- α-aluminum oxide, N–Cl defect pair (N$_\text{O}$–Cl$_\text{O}$), charge +1, spin 1/2, about C1 symmetry, nucleus: Cl with 4 Al at 2.15 to 2.32 Å, part of the defect, 2.61 Å from the atom with the most spin: PBEsol on HSE06 geometries (remark: the isotropic part lacks core polarization; in a test radical the isotropic part was over 25% off the all-electron value) Fermi contact term for ³⁵Cl 30.1 MHz, ³⁵Cl dipolar hyperfine constant T (A∥ = a$_{iso}$ + 2T) 12.9 MHz
- hydroxylated α-cristobalite SiO$_2$(101) (single silanols, 4.9 OH/nm²), band of the Si-O stretch of OH bonded to Si (mixed with the motion of the slab's own bonds; the higher in wavenumber of 2 such; 2 modes per cell) at the reacting site after the step O-H* + Mo(NtBu)2(NMe2)2 → O-Mo(NtBu)2(NMe2)* + HNMe2, 1.6 nm² surface cell: r2SCAN+rVV10 (remark: such values missed their lab check in r2SCAN+rVV10; the product may have lower forms) intensity-weighted mean harmonic frequency 957 cm^-1, ω$_{harm}$ (D in place of H) 942 cm^-1
- amorphous phase of AlN, reaction Al-N + H2S → Al-SH + H-N of one molecule with one Al-N bond, molecule-free reference at a typical 1.97 Å bond, attacked Al 4-fold coordinated by N, leaving N bound to 4 Al at 89°, 107° and 112° to the bond: r2SCAN+rVV10 (remark: a learned potential made the glass) Bader charge on Al at the site of attack 2.41 e, QTAIM charge of the leaving N atom -2.39 e
- Ru at the Σ17 (410)[001] symmetric tilt grain boundary in fcc Cu, substituting for Cu 2.2 Å from the boundary plane, one solute atom per 0.79 nm²: DFT (r2SCAN) (remark: this method missed its lab check) segregation energy relative to a substitutional site in bulk Cu (negative = favorable segregation) -0.01 eV
- Pd at the Rh/TiN coincidence phase boundary with (111) planes facing each other and Ti-terminated TiN, Γ = 1/1.00 atoms/nm², 16:13 interface supercell, twisted by 13.9°, TiN lattice strained -0.4% and -0.4%: DFT (r2SCAN) (remark: this method missed its lab check; an idealized interface, with no sites tried inside the TiN; the conductor would break within itself first) free-surface minus interface segregation energy per solute atom (Rice-Wang, negative = embrittling), with the solute on the TiN fracture surface -0.79 eV, change in interfacial work of separation ΔW$_{sep}$ per area, solute on the TiN side after fracture -0.13 J/m2
- bare wurtzite ZnO(10-10), F atom (in ClF2; bonded to Cl, and to Zn of the surface) of reacted ClF3 (split into ClF2 (on O and Zn) and F (on Zn)), coverage 0.75 per nm²: PBEsol ΔSCF on r2SCAN+rVV10 geometries (remark: not checked against measurements; other products may be lower; less sure, as electrons probably drifted into a level that the hole pulls down) F 1s chemical shift referenced to gas-phase ClF$_3$, mean of 3 F bonded to Cl -3.38 eV
- clean Ir(111), Cl atom (bonded to W) of intact adsorbed WOCl4, adsorbed at an areal density of 0.98/nm²: r2SCAN+rVV10 (remark: partly dissociated, with a bond stretched by over 18%; at best metastable, as a reacted form is lower) Cl-W bond distance 2.29 Å, height z (z = 0 at the top heavy atom of the adsorbate-free surface) 4.5 Å
- molybdenum phosphide (space group P$\bar{6}$m2), Na at the Mo position: DFT (r2SCAN) (remark: not checked against measurements) heat of solution of sodium (references: bulk Na and bulk Mo) 2.46 eV
- clean W(110), ordered monolayer of the thiol C6H6S (R-SH → RS* + ½ H2, R = phenyl): r2SCAN+rVV10 on rev-vdW-DF2 geometries (remark: not checked against measurements; a small difference, which magnifies errors; at one density or more, a ring has leant over, and binds through its carbons) reaction energy ΔE$_r$ per molecule inserted into the monolayer (from 3.54 to 4.04 molecules/nm², negative if downhill) -3.2 eV, reaction energy ΔE$_r$ per molecule inserted into the monolayer (from 4.04 to 4.72 molecules/nm², negative if downhill) -2.3 eV
- amorphous-phase ZrF$_4$, reaction Zr(OCH3)* + F* + Si(CH3)3(OCH3)(g) → Zr(OCH3)2* + SiF(CH3)3(g) at a top Zr atom (originally bonded to 6 F), 1.39 nm² supercell: RPBE//r2SCAN+rVV10 (remark: not checked against measurements; one site of one small amorphous model) energy of reaction for ligand uptake -0.11 eV
- antiparallel bilayer of CdI$_2$-type ZnBr$_2$ on HfSe$_2$ with AbC AcB stacking, stacking sequence read from the bottom up, capital letters denote anions, lattice-matched by strain: rev-vdW-DF2 (remark: not checked against measurements) valence band edge E$_v$ relative to the vacuum above the top surface -5.566 eV, conduction band edge with respect to the vacuum level above the slab -5.050 eV
- cubic Y2O3 (space group Ia-3), Ni on Y's site, charge 0, spin 1/2, on the Y site with 6 O at a mean 2.28 Å, about Ci symmetry, nucleus: Y with 6 O at 2.23 to 2.34 Å, 3.96 Å from the atom with the most spin, mean of 2 alike: r2SCAN on HSE06 geometries site spin magnetisation (Voronoi-cell integration) 0.000 electrons
- fourth intermediate in the aqueous cleavage of the Si-O bond of SiF3-OGa(OH)2(H2O) (a cluster model of a silicate of Ga) by HF2⁻, 3 further explicit waters, etchant at 1 mol/L, associative path; at this point: adduct: B3LYP-D4/C-PCM Si–O distance to the leaving group 2.169 Å
- reaction Ni(CH2CHCH2)Cp(g) + 5/2 SiH2Cl2(g) → NiSi2(s) + CpH(g) + 1/2 SiCl2(g) + 3/2 C2H2(g) + H2(g) + 4 HCl(g): ωB97M-V with measured sublimation enthalpies and rev-vdW-DF2's formation energy of the solid (remark: this method missed its lab check) enthalpy change of the reaction at 298 K 4.54 eV
- clean RuO$_2$(110) surface, ordered monolayer of the thiol C4H10S (R-SH → RS* + H*, R = butyl, H* on a surface anion), 3.4 molecules/nm², 2 per cell: rev-vdW-DF2 (remark: this kind of calculation missed its lab check; r2SCAN+rVV10's magnetism here may be an artefact; without spin, though the layer may be magnetic) d$_{SAM}$ (top uncoated-surface atom to top adsorbate atom, excl. H) 4.4 Å
- interstitial Re in amorphous W$_{36}$Si$_{14}$N$_{50}$, geometry-optimized from the largest cavities, site average: RPBE on r2SCAN geometries (remark: not checked against measurements; a learned potential made the glass; the glass settled further at some sites) incorporation energy with respect to bulk Re 1.48 eV